B18MnW5 in P3m1, No. 156 | DFT-LDA | magnetic moment per atom 0.00 μB/atom
Li3S27Sb17 in P1, No. 1 | r²SCAN+rVV10 | magnetic moment per atom 0.00 μB/atom
GaKTe4Zn2 in I-42m, No. 121 | HSE06 hybrid DFT | magnetic moment per atom 0.00 μB/atom
Fe4O5 in Cmcm, No. 63 | r²SCAN+U | magnetic moment per atom 0.00 μB/atom
CaP2Zr in I41/amd, No. 141 | r2SCAN meta-GGA | magnetic moment per atom 0.00 μB/atom
Co5O42Si12Sr12Zn in P1, No. 1 | r²SCAN+U (remark: the magnetic order is undecided) | magnetic moment per atom 0.04 μB/atom
NiZr12Sn3O32 in I-42m | r2SCAN meta-GGA | magnetic moment per atom 0.00 μB/atom
orthorhombic perovskite CrO3Sc | r²SCAN+U | magnetic moment per atom 0.00 μB/atom
Li8Mg7O16Rb8Ru in Cm, No. 8 | HSEsol | magnetic moment per atom 0.00 μB/atom
Hf2N4Zr3 in P-3m1, No. 164 | r2SCAN meta-GGA | magnetic moment per atom 0.00 μB/atom
Cu2S in P43212, No. 96 | r2SCAN meta-GGA | magnetic moment per atom 0.00 μB/atom
Al31HfO48 in R3, No. 146 | r2SCAN meta-GGA (remark: the magnetic order is undecided) | magnetic moment per atom 0.01 μB/atom
γ-In2Se3 | r2SCAN meta-GGA | magnetic moment per atom 0.00 μB/atom
Ga5RhU in P4/mmm, No. 123 | r2SCAN meta-GGA | magnetic moment per atom 0.00 μB/atom
MgZrO3 in R-3 | r2SCAN meta-GGA | magnetic moment per atom 0.00 μB/atom
Cu4Ni3Zn in P4/mmm, No. 123 | r2SCAN meta-GGA | magnetic moment per atom 0.00 μB/atom